| Crystal | Space group | Functional | Formation energy [eV per atom] |
|---|---|---|---|
| monoclinic NaInTe2O8 | C2/m | r2SCAN meta-GGA | -1.2 |
| tetragonal CaBrCl | P4/nmm | r2SCAN meta-GGA | -2.3 |
| triclinic Lu2HgS4 (lutetium mercury sulfide) | P-1 | r2SCAN meta-GGA | -1.7 |
| rhombohedral BaCu2AsF | R-3m | r2SCAN meta-GGA | -1.5 |
| rhombohedral CsHf3ZrN5 (cesium hafnium zirconium nitride) | R3m | r2SCAN+rVV10 | -1.7 |
| tetragonal MgCuSi (magnesium copper silicide) | P4/nmm | r2SCAN meta-GGA | -0.2 |
| Bi2MoO6 | I-42m | r2SCAN+U | -1.6 |
| tetragonal CuTcO4 (copper technetium oxide) | I-4 | r2SCAN+rVV10 | -1.2 |